r²SCAN ΔSCF predicts that Mg on Ti's site next to a vacancy of O in anatase TiO2 [I41/amd] (charge 0, atom: Ti with 5 O at 1.77 to 2.01 Å, 2.2 Å from the defect) (remark: such values missed their lab check, which had only other elements) has a Ti 2p XPS chemical shift relative to the defect-free host of -0.40 eV, a Ti 2p initial-state CLS vs. defect-free bulk of -0.58 eV and a final-state relaxation contribution to the Ti 2p BE shift from the perfect-lattice value of 0.18 eV.

LAK ΔSCF on r²SCAN geometries predicts that a Ti atom (bonded to 3 N at 2.08 to 2.12 Å, 1 H at 2.14 Å and 3 O at 2.20 to 2.44 Å; bonded to the added H; in the electrode's outer plane that the polarization points away from) at interstitial H (2.2 Å into the orthorhombic Hf0.5Zr0.5O2 from the electrode's outer plane that the polarization points away from) in a stack of TiN(111)/Hf₀.₅Zr₀.₅O₂ (orthorhombic)/TiN(111) + 5.6 O/nm² (remark: atoms' shifts narrowly missed their lab check; one small model of the interface; the oxide has a head-to-head domain wall) has a Ti 2p core-level shift relative to the same atom in the defect-free structure of 0.04 eV.

PBEsol ΔSCF on r²SCAN geometries gives a Ti atom (bonded to 5 N at 2.02 to 2.20 Å and 1 F at 2.17 Å; bonded to the added F; in the electrode's outer plane) at F on O's site (2.1 Å into the monoclinic HfO2(010) from the electrode's outer plane) in a stack of m-HfO₂(010) with TiN(001) top and bottom electrodes (remark: atoms' shifts narrowly missed their lab check; one small model of the interface; the stack has a lower, rebuilt form; includes a wider rearrangement of the stack; atoms move off their sites) a Ti 2p core-level shift relative to the same atom in the defect-free structure of -0.09 eV, an initial-state contribution to the Ti 2p core-level shift relative to the same atom without the defect of -0.08 eV and a final-state contribution to the Ti 2p core-level shift relative to the same atom without the defect of -0.01 eV.

PBEsol ΔSCF on r²SCAN geometries gives the H–vacancy complex (Hᵢ–V_Ti) in antiferrodistortive strontium titanium trioxide (charge -3, atom: Ti with 6 O at 1.78 to 2.06 Å, 3.9 Å from the defect) (remark: such values missed their lab check, which had only other elements) a Ti 2p XPS chemical shift relative to the defect-free host of -0.39 eV.

PBEsol ΔSCF on r²SCAN geometries predicts that a Ti atom (bonded to 1 F at 1.98 Å and 5 N at 2.03 to 2.22 Å; bonded to the added F; in the electrode's outer plane against the amorphous HfO2) at interstitial F (1.8 Å into the amorphous HfO2 from the electrode's outer plane) in a stack of a-HfO₂ and a-SiO₂ between two TiN(001) electrodes (+1.7 O/nm²) (remark: atoms' shifts narrowly missed their lab check; one small model of the interface; includes a wider rearrangement of the stack) has a Ti 2p core-level shift relative to the same atom in the defect-free structure of 0.19 eV, an initial-state contribution to the Ti 2p core-level shift relative to the same atom without the defect of 0.14 eV and a final-state contribution to the Ti 2p core-level shift relative to the same atom without the defect of 0.05 eV.